Calculated properties

When a Zn substitutional on Ni in L10 NiPt (1 of 16 replaced) is calculated with r2SCAN+rVV10 (remark: doubtful: it includes the strain energy of another functional's geometry), the ΔE_sub is -0.87 eV.

We ran DFT (r2SCAN) on a neutral missing N atom in tetragonal Hf2TiInN [P4/mmm, #123] (30 atoms/cell) (remark: doubtful: the moment doesn't fit the electron count, so bands are partly filled on this k-mesh) and found that its total spin moment per cell is 1.326 Bohr magnetons and its maximum atom-resolved spin moment is 0.632 Bohr magnetons.

When Ge substituting for Al (site 2 of 2) in Ti12NiAl3 [P4/mmm] (1 in 6) is calculated with DFT (PBEsol), the average DOS within approximately ±0.4 eV of the Fermi level is 1.221 states/eV per atom.

When NbMo3S3Se5 [Cm] is calculated with HSE06+D3(BJ), the average DOS within approximately ±0.4 eV of the Fermi level is 0.226 states/eV per atom.

When the (100) monoclinic W5Mo7 surface [C2/m, #12] (6.7-Å-thick slab) is calculated with hybrid DFT (HSE06), the work function φ is 4.90 eV.

We ran mBEEF on a Lu substitutional on Y (next to 6 Zn) in hexagonal YZnSn [P63/mmc, #194] (1 of 12 replaced) and found that its average DOS within approximately ±0.4 eV of the Fermi level is 0.180 states/eV per atom.

We ran r2SCAN+SOC on the (10-10) hexagonal MgYAl surface [P-62m, #189] (6.3-Å-thick slab) and found that its average DOS within approximately ±0.2 eV of the Fermi level is 0.990 states/eV per atom.

We ran DFT (r2SCAN) on the (0001) trigonal Zn2Al3 surface [P-3m1, #164] (11.5-Å-thick slab) and found that its mean distance to the closest neighbouring atom is 2.748 Å, its extent of the slab's atomic coordinates along the surface normal is 8.920 Å and its shortest interatomic distance is 2.730 Å.

We ran DFT (PBEsol) on the (0001) surface of CrIr3 [P63/mmc] (6.4 Å film) and found that its work function φ is 5.53 eV.

When orthorhombic Rh3Co7 [Amm2, #38] is calculated with hybrid DFT (HSE06), the calculated electronic band gap is 0.00 eV.

When trigonal TiWP2 [P-3m1, #164] is calculated with DFT (r2SCAN), the lattice parameter a is 3.236 Å and the lattice constant c is 6.497 Å.

We ran DFT (r2SCAN) on the (100) tetragonal LaRhNiSnSb surface [P4/nmm, #129] (6.6-Å-thick slab) (remark: doubtful) and found that its average DOS within approximately ±0.2 eV of the Fermi level is 0.687 states/eV per atom.

When RaCa2As2 [P-3m1] is calculated with hybrid DFT (HSE06) (remark: doubtful), the m_h* (harmonic average over directions) is 0.562 mₑ.

When a neutral Cu-on-Mg antisite defect in orthorhombic Mg2Cu5Ga4 [Fmmm, #69] (33 atoms per supercell, pure elements as reference) is calculated with DFT (PBEsol), the formation enthalpy is 0.85 eV.

We ran rev-vdW-DF2 on monoclinic Ge8Se5S3 [Cm, #8] and found that its calculated electronic band gap is 0.00 eV.

When AlB4P3Sb2 [R3m] is calculated with hybrid DFT (HSE06), the strong-absorption edge at α = 10 × 10⁴ cm⁻¹ is 3.220 eV, the reflectivity R(λ = 589 nm) is 28.70 %, the n(589 nm) is 3.307, the extinction coefficient at 589 nm is 0.004, the n(193 nm) is 2.241 and the extinction coefficient at 193 nm is 3.451.